Computed values

[LAK on r2SCAN geometries] amorphous Ga-Zn mixed oxide with a molar Ga-to-Zn ratio of 2:1, O atom (bonded to 2 Ga and 1 Zn; 2.98 Å from the defect) at an O vacancy (charge 0; the missing O was bonded to 3 Ga; nearest metals Ga at 1.4 Å, Ga at 1.6 Å, Ga at 2.3 Å, Ga at 3.4 Å and Zn at 3.4 Å) (remark: such values missed their lab check; a learned potential made the glass): ¹⁷O quadrupolar coupling constant C_Q = 5.51 MHz
[B2GP-PLYP-D3(BJ)//ωB97X-D3(BJ)] the gas-phase dissociative ionization e⁻ + SiMeF2 → SiMeF + F⁺ + 2 e⁻ (remark: not checked against measurements): 0 K thermochemical threshold energy = 22.59 eV
[ωB97M-V/SMD//B3LYP-D4] aqueous In(OH)2(H2O)-AsH2 + HF reaction (In–As cleavage, InAs cluster model), explicit solvation by 3 extra H2O, etchant conc. 1 M, alternate mechanism to the lowest found, via initial addition of the new ligand to the metal (remark: this method missed its lab check; the metal has fewer neighbors than in many solids, so may react far more easily than its film; the metal may hold too few waters; ωB97M-V's barriers on metals are below measured ones): Gibbs free energy barrier at 25 °C (largest rise from the reactants or any preceding minimum) = 101.8 kJ mol⁻¹
[ωB97M-V//ωB97X-D3(BJ)] dissociative electron attachment to gas-phase SbO2Cl yielding O⁻ and SbOCl (remark: not checked against measurements): 0 K thermochemical threshold energy = 0.57 eV
[r²SCAN] TiC (titanium carbide) (Fm-3m), vacancy-mediated migration of Si, substituting for C, as a complex with a vacant C site: magnetic moment of Si in the lowest-energy state = 0.0 μ_B, defect-induced volume change upon relaxation, lowest-energy state = 11.7 Å^3, shortest Si-Ti distance in the lowest-energy state = 2.32 Å
[HSE06 on r2SCAN geometries] amorphous indium gallium zinc oxide with an atomic ratio of In:Ga:Zn = 1:3:6, Zn atom (bonded to 4 O; 2.41 Å from the defect) at interstitial H (charge +1; as a hydroxyl; nearest metals Zn at 2.2 Å, Zn at 2.4 Å, Zn at 2.4 Å, Ga at 2.6 Å and Zn at 2.8 Å) (remark: such values missed their lab check; a learned potential made the glass; includes a lasting rearrangement of the glass): zinc-67 quadrupolar coupling C_Q = 15.6 MHz
[r²SCAN] amorphous InGaZnO4 of low density (4.75 g/cm³), O atom (neighbours Ga at 1.92 Å (which has 4 O), In at 2.19 Å (5 O), In at 2.23 Å (5 O), Zn at 2.23 Å (4 O); 3.85 Å from the defect) at an O vacancy (charge 0; the missing O was bonded to 2 Ga and 1 Zn; nearest metals Ga at 2.1 Å, Ga at 2.4 Å, Zn at 2.6 Å, In at 3.6 Å and In at 3.6 Å) (remark: such values missed their lab check; a learned potential made the glass): ¹⁷O quadrupolar coupling constant C_Q = 3.89 MHz, EFG tensor asymmetry = 0.50
[r2SCAN+rVV10//rev-vdW-DF2] Al(CH3)3* + RhF6* → Al(CH3)3F* + RhF5* step on the (110) surface of RhAl with mixed Al/Rh termination (remark: this method puts whole depositions too far uphill): reaction energy with each species adsorbed separately = -3.64 eV
[r2SCAN+rVV10] a-Y2O3, one H2O molecule, min.-energy site, 1 cell, d(center–nearest atom) = 2.45 Å in pristine glass, min. contact d(H···O) = 1.54 Å (remark: not checked against measurements; a learned potential made the glass; for the intact gas, which may also react with the glass): gas insertion energy E_ins (w.r.t. the free gas, negative for binding) = -1.25 eV, zero-point correction to the dissolution energy = 0.09 eV
[r2SCAN ΔSCF on r2SCAN+rVV10 geometries] bare Mo(110), Cl atom (bonded to 3 Mo of the surface; one of 2 alike) of reacted BCl3 (split into BCl (on Mo) and 2 × Cl (on Mo)), coverage 0.89 per nm² (remark: not checked against measurements; other products may be lower): Cl 2p3/2 binding energy shift relative to Cl bonded to B in gas-phase BCl3 (work function of the adsorbate-free surface added) = -2.88 eV, Cl 2p3/2 initial-state shift vs. B-bound Cl in BCl3(g), adsorbate-free surface work function added = 0.54 eV, Cl 2p3/2 final-state shift (screening part only) vs. B-bonded Cl in BCl3(g), after adding the adsorbate-free surface work function = -3.42 eV
[r2SCAN on r2SCAN+rVV10 geometries] bare (0001)-oriented ruthenium surface, F atom (bonded to W; F-W 1.86 Å) of intact adsorbed WF6, θ = 0.99 nm⁻²: atoms-in-molecules (AIM) charge on F in the ground state = -0.60 e, net Bader charge of the core-ionized fluorine atom, core-hole charge included = 0.02 e, gain in QTAIM electron population of the adsorbate due to the core hole (exaggerates the charge transfer) = 0.70
[r2SCAN + harmonic transition-state theory] RuSi (ruthenium silicide) (Pm-3m), interstitial H (H(i)) diffusion, 1 × 10⁵ Pa H2, excl. tunneling, ideal dilute solution assumed with no compound forming (remark: not checked against measurements; rough, as the barrier is comparable to kT): log10 permeability in atoms/(m·s) at 100 °C = -8.7, log10 permeability in atoms/(m·s) at 400 °C = 3.9, log10 permeability in atoms/(m·s) at 800 °C = 9.6
[PBE0-D3(BJ)//ωB97X-D3(BJ)] gas-phase dissociative ionization e⁻ + SiMeI3 → SiI3⁺ + CH3 + 2 e⁻ (remark: not checked against measurements): 0 K thermochemical threshold energy = 10.78 eV
[r²SCAN] Rh (Fm-3m), free-standing 1.06 nm diameter [111] nanowire, 42 atoms per repeat (remark: magnetic here, unlike the bulk, perhaps spuriously; functionals differ widely on its moments): largest local magnetic moment on any atom = 1.18 μ_B, minimum atomic magnetic moment m_min (negative when opposite to the largest moment) = -1.10 μ_B, signed sum of atomic magnetic moments in the 42-atom cell = 5.44 μ_B
[HSE] interstitial O in a non-crystalline In-Ga-Zn mixed oxide (In:Ga:Zn = 3:2:1 by moles of metal), at a site where it rests at charge 0 as a peroxide ion, with O bonded to In at 2.13 Å, and O bonded to In at 2.26 Å, In at 2.36 Å, In at 2.37 Å (remark: a learned potential made the glass; not checked against measurements, and a related check on crystals missed; a single hole may be bound too weakly; one site in one model): E_c − ε(0/-1) = -0.19 eV, E_c − ε(-1/-2) = 1.39 eV, ε(0/-1) − E_v = 2.60 eV, ε(-1/-2) − E_v = 1.02 eV
[HSE] monoclinic HfO2 (P21/c), Co(Hf), spin-3/2 center with charge -2 and roughly C1 symmetry: N↑ − N↓ summed over all Co atoms = 2.77 electrons, N↑ − N↓ summed over all Hf atoms = 0.01 electrons, N↑ − N↓ summed over all O atoms = 0.22 electrons
[RPBE] MeSH adsorbed on bare C54-TiSi2(001), coverage 0.64 per nm², intact (remark: the thin slab distorts; the surface is metastable, as it has a lower form): shortest bond length between an S atom of the adsorbate and an Ti atom of the surface = 2.64 Å
[r2SCAN ΔSCF on r2SCAN+rVV10 geometries] Si(100)-p(2×2) (clean, buckled dimers), S atom (in FS; bonded to F, and to Si of the surface) of reacted SF4 (split into FS (on Si) and 3 × F (on Si)), θ = 0.85 nm⁻² (remark: not checked against measurements; other products may be lower): initial-state term of ΔE_B(S 2p3/2) relative to S attached to 4 F in SF4 gas = -5.70 eV
[r²SCAN] amorphous In-Zn oxide (In:Zn = 1:2), O atom (bonded to 1 In and 3 Zn; 3.94 Å from the defect) at interstitial H (charge -1; as a hydroxyl; nearest metals Zn at 2.5 Å, Zn at 2.5 Å, Zn at 2.6 Å, Zn at 2.6 Å and In at 2.7 Å) (remark: such values missed their lab check; a learned potential made the glass; it may ionize in a larger cell; metals trap two of the electrons, and in HSE06 such forms are almost never as stable as charge +1; the sign means little, as η is near 1): ¹⁷O quadrupolar coupling constant C_Q = -2.27 MHz, EFG tensor asymmetry = 0.96
[harmonic transition-state theory on RPBE//rev-vdW-DF2] the reaction TiH(NH2)* → TiH* + NH2* on N/Ti-terminated TiN(100): log10 of the forward rate constant in s⁻¹ at 200 °C = -8.8, log10 of the forward rate constant in s⁻¹ at 300 °C = -5.1, log10 of the forward rate constant in s⁻¹ at 400 °C = -2.4, log10 of the reverse rate constant in s⁻¹ at 300 °C, per site at unit coverages = 9.3
[rev-vdW-DF2//r2SCAN+rVV10] OH-terminated amorphous SiO2 (4.1 OH nm⁻²), reaction HCOOH → O2CH* + H* (by O-H scission, opening one of the surface's Si-O bonds), surface cell area 1.45 nm² (remark: r2SCAN+rVV10 missed its lab check on barriers; a lower path may exist; one patch of a glass that a learned potential made; the slab has a lower form): barrier height measured from the adsorbed state = 1.16 eV, energy of the transition state with respect to the separated reactants = 0.32 eV
[PBEsol (partly with r2SCAN force constants) + T-matrix and Boltzmann transport] β-Si3N4, In(Si), charge state -3, off-site In (interstitial–vacancy-like), free-carrier scattering neglected, defect concentration 1×10²⁰ cm⁻³, 300 K, RTA (remark: the same calculation in r2SCAN missed its lab check on dopants that give free carriers; the defect's scattering is probably a little low; this method makes the pure crystal's conductivity far too high): ν at 50% cumulative κ_L = 3.7 THz, phonon MFP Λ at κ_cum/κ_L = 50% = 75 nm
[r2SCAN+rVV10] bare, unpassivated NiSi(010) (space group No. 62, Pnma setting, b shortest), C atom (bonded to 3 H and Zn) of intact adsorbed ZnMe2, θ = 0.89 nm⁻² (remark: the thin slab distorts; the surface is metastable, as it has a lower form; at best metastable, as a reacted form is lower): C-H bond distance = 1.09 Å, C-Zn bond distance = 2.00 Å, vertical offset Δz from the highest non-H atom of the pre-adsorption surface = 2.7 Å
[B2GP-PLYP-D3(BJ)//ωB97X-D3(BJ)] dissociative electron ionisation of an isolated NbFCl molecule into NbF⁺, atomic chlorine and 2 outgoing electrons (remark: not checked against measurements; an electronic state is unsure): 0 K thermochemical threshold energy = 12.49 eV
[CCSD(T)//ωB97X-D3(BJ)] the gas-phase dissociative ionization e⁻ + TaH2Cl3 → TaHCl3⁺ + H + 2 e⁻ (remark: not checked against measurements): 0 K thermochemical threshold energy = 9.91 eV
[r²SCAN] zinc-blende GeSi, Be(Ge): Bader charge on Be for defect charge state q = -2 = 1.48 e
[r²SCAN] L21 Ni2ZrIn, r2SCAN-relaxed structure: ρ₀λ figure of merit in the constant-mean-free-path approximation = 10.6 ×10⁻¹⁶ Ω m²
[DD-PBE0] an O vacancy in amorphous In-Ga-Zn oxide (In:Ga:Zn = 10:1:1), 177-atom sample no. 1 (remark: a learned potential made the glass; not checked against measurements): energy of the conduction band minimum relative to the (+2/0) transition level, between each charge state's most favourable site = -0.23 eV
[ωB97M-V//PBE0-D3(BJ)] gas-phase reaction Ga(tBu)Cl2 → GaCl2 + tBu (remark: not checked against measurements): bond strength as the dissociation enthalpy at T = 298 K = 270.6 kJ mol⁻¹, Gibbs free energy of reaction at 298 K and 1 bar = 215 kJ mol⁻¹, Gibbs free energy of reaction at 500 K and 1 bar = 176 kJ mol⁻¹, Gibbs free energy of reaction at 700 K and 1 bar = 138 kJ mol⁻¹
[HSE] α-GeTe, Li(Ge): nearest-neighbour Li–Te distance, charge state -1 = 2.83 Å, Li displacement from the ideal lattice site, charge state -1 = 0.04 Å
[r²SCAN] inverse spinel Zn2SnO4 (P4122), Ag(Sn): nearest-neighbour Ag–O distance, charge state +1 = 2.03 Å, Ag displacement from the ideal lattice site, charge state +1 = 0.06 Å, nearest-neighbour Ag–O distance, charge state 0 = 2.03 Å, Ag displacement from the ideal lattice site, charge state 0 = 0.04 Å, nearest-neighbour Ag–O distance, charge state -1 = 2.15 Å, Ag displacement from the ideal lattice site, charge state -1 = 0.01 Å
[PBEsol ΔSCF on r2SCAN geometries] c-BN, O(N)-C(B) associate, charge 0, atom: N with 1 C at 1.46 Å and 3 B at 1.54 to 1.58 Å, 1.5 Å from the defect (remark: such values missed their lab check): N 1s core-level shift (CLS) referenced to the ideal bulk crystal = 0.75 eV